First-principles data

Formula; Symmetry; System; Theory; Remark; Result
the reaction CH3NC(CH2)N* → CH2NC(CH2)N* + H* on Si-terminated NiSi2(111); -; -; optB88-vdW//rev-vdW-DF2; not checked against measurements; ΔE_rxn (species adsorbed separately) 0.56 eV
Ge(100)-(2×1), with one OH and one H on each dimer, and every OH on the same side of the row; -; band of the O-H stretch of OH bonded to Ge (2 modes per cell) at the reacting site before the step O-H* + Hf(NMe2)4 → O-Hf(NMe2)3* + HNMe2, 1.3 nm² cell; PBEsol; "not checked against measurements; rough, from few k-points"; sum of the two in-plane components of the infrared intensity per cell 90 km/mol
monoclinic Ga₂O₃; -; (Fe_{Ga} + Hᵢ) complex, charge +1, spin 5/2, on the Ga site with 6 O at a mean 2.00 Å, about Cs symmetry, nucleus: O with 3 Ga at 1.86 to 2.08 Å and 1 Fe at 2.13 Å, 2.13 Å from the atom with the most spin, mean of 2 alike; HSE06; -; spin-up minus spin-down p occupation in the atom's PAW sphere 0.055 electrons
the gas-phase reaction WHCl5 → WCl5 + H; -; -; a collision-limit estimate on PBE0-D3(BJ); "not checked against measurements; spin-orbit coupling is treated only roughly"; "log10 of an upper bound on the high-pressure rate constant in s⁻¹ at 200 °C 1.1; log10 of an upper bound on the high-pressure rate constant in s⁻¹ at 300 °C 3.7; log10 of an upper bound on the high-pressure rate constant in s⁻¹ at 400 °C 5.5"
adsorbate-free Mo(110); -; "surface Mo atom (bonded to 10 Mo, and to Cl of the adsorbate; level with the adsorbate-free surface's top heavy atom; one of 2 alike) beside reacted AlMe2Cl (split into C2H6Al (on Mo) and Cl (on Mo)), coverage 0.89 per nm²"; RPBE ΔSCF on r2SCAN+rVV10 geometries; "its lab check passed, but had no case like this; other products may be lower"; "Mo 3d5/2 XPS peak position on a Fermi-referenced binding-energy scale calibrated with one measured line 227.72 eV; binding energy offset of the molybdenum 3d5/2 photoemission peak from the substrate's own peak -0.18 eV"
the gas-phase reaction SeH2 → Se + H2; -; -; ωB97M-V//PBE0-D3(BJ); not checked against measurements; "enthalpy of reaction at 298 K 203.0 kJ mol⁻¹; ΔG (298 K, 1 bar) 177 kJ mol⁻¹; ΔG (500 K, 1 bar) 158 kJ mol⁻¹; ΔG (700 K, 1 bar) 139 kJ mol⁻¹"
rock salt AlN with Mg on 4.17% of the cation sites and Ta on 2.08% of the cation sites; -; stress-free, one quasi-random Al45Mg2TaN48 cell; HSE06 on r2SCAN+rVV10 geometries; the same calculation in r2SCAN+rVV10 missed its lab check; energy referenced to the wurtzite polymorph 257.5 meV per formula unit
otherwise H-terminated Si(001)-2×1 with +1.5% in-plane strain; -; reaction Cl* + H* → HCl(g) (recombinative desorption) with one atom from each of two neighbouring top atoms that aren't dimerised (SiH-Cl and SiH-H), 2.44 nm² cell; r2SCAN+rVV10; "this method missed its lab check on barriers; a lower path may exist"; "reaction barrier 2.14 eV; reverse barrier from the adsorbed products 1.31 eV"
chlorine-on-oxygen substitutional defect in amorphous indium-gallium-zinc oxide (In:Ga:Zn molar ratio of 1:2:1); -; at an O site originally bonded to Ga at 1.84 Å, Ga at 1.93 Å, In at 2.10 Å, Zn at 2.30 Å, Fermi level at the conduction band minimum, against ½Cl2 and ½O2; r2SCAN; "a learned potential made the glass; not checked against measurements; one site in one model; in a larger cell the conduction band may take its electrons; the ion has left its site, so it's more like an interstitial near a neutral vacancy; includes a lasting rearrangement of the glass"; formation energy in charge state -1 3.33 eV
perovskite SrTiO3 with 2 Gd for Sr and 1 Sr vacancy in 8 formula units; -; lowest arrangement found, stress-free, space group Pmm2; r2SCAN+rVV10; not checked against measurements; maximum deviation of oxygen from its ideal crystallographic position 0.42 angstrom
ScRhGe; P-62m; r2SCAN structure; LAK; -; "ballistic conductance per unit area across the (0001) plane 0.770 ×10¹⁵ S/m²; ballistic conductance per unit area across the (101̄0) plane 0.141 ×10¹⁵ S/m²; ballistic conductance per unit area across the (112̄0) plane 0.142 ×10¹⁵ S/m²; ballistic conductance per unit area across the (101̄1) plane 0.645 ×10¹⁵ S/m²"
pristine TiN(100); -; "reaction Mo(NMe2)4 → C8H23MoN4* + H* (by C-H scission, on the surface's metal atoms; Mo(NMe2)4 = tetrakis(dimethylamido)molybdenum) at a full inhibitor layer of butanethiol (bound by BuSH → C4H9S* + ½ H2; 5.6 per nm²), less one molecule per cell,, 1.78 nm² cell"; r2SCAN+rVV10; "not checked against measurements; from a constrained structure, not a true saddle; the inhibitors move aside, over an unknown barrier; the reference layer relaxed to a lower form"; "transition-state energy relative to the separated reactants 3.17 eV; ETS(inhibited) − ETS(uninhibited), each at its best site 6.13 eV"
rutile TiO2; P42/mnm; W on Ti's site, charge +1, spin 1/2, about D2h symmetry, nucleus: O with 2 Ti at 1.96 to 2.00 Å and 1 W at 1.98 Å, 1.98 Å from the atom with the most spin, mean of 4 alike; HSE06; the sign means little, as η is near 1; "quadrupolar coupling constant χ of oxygen-17 -1.72 MHz; EFG asymmetry (Vxx − Vyy)/Vzz 0.93"
the gas-phase dissociative electron attachment e⁻ + N2O → N2 + O⁻; -; parent molecule: nitrous oxide; ωB97M-V//ωB97X-D3(BJ); not checked against measurements; 0 K thermochemical threshold energy 0.16 eV
monoclinic HfO2; P21/c; interstitial H next to interstitial N, net spin 1 μB at charge -1 and 0 μB at charge -2, in a metastable form at charge -2; r2SCAN; "one charge is never the lowest (negative U); the same atoms are lower as another defect; the host also self-traps holes; such energies were too low in their lab check"; "vertical emission energy for radiative capture of a hole by the defect in charge state -2 0.74 eV; E_opt (vertical), hole photoionization to the valence band from charge -1 3.75 eV"
the Σ17 (410)[001] symmetric tilt grain boundary in L12 Al3Sc; -; -; PBEsol + Landauer transport; the same calculation in r2SCAN missed its lab check on pure metals' clean boundaries; "RA 1.84 fΩ m²; electron reflection coefficient R (mean) 51.7 %; area-normalized Landauer conductance 0.2808 ×10¹⁵ S/m²"